Calculations on Ti6ON5 (C2/m) with r2SCAN yield a 3d-projected local density of states at the Fermi level per eV per titanium atom of 0.85, a 2p-projected local density of states at the Fermi level per eV per oxygen atom of 0.10 and a 2p-projected local density of states at the Fermi level per eV per nitrogen atom of 0.11.
With r2SCAN, we obtain for the lanthanum vanadium nitride La2VN3 (Immm) a 5d-projected local density of states at the Fermi level per eV per lanthanum atom of 0.15, a 4f-projected local density of states at the Fermi level per eV per lanthanum atom of 0.025, a 3d-projected local density of states at the Fermi level per eV per vanadium atom of 0.28 and a 2p-projected local density of states at the Fermi level per eV per nitrogen atom of 0.041.
Calculations on Ta2NiAl3 (R-3m) with r2SCAN yield a 5d-projected local density of states at the Fermi level per eV per tantalum atom of 0.80, a 3d-projected local density of states at the Fermi level per eV per nickel atom of 0.57 and a 3p-projected local density of states at the Fermi level per eV per aluminum atom of 0.15.
With r2SCAN, we obtain for Mg4Rh3Pd intermetallic (I4/mmm) a 4d-projected local density of states at the Fermi level per eV per rhodium atom of 0.67 and a 4d-projected local density of states at the Fermi level per eV per palladium atom of 0.20.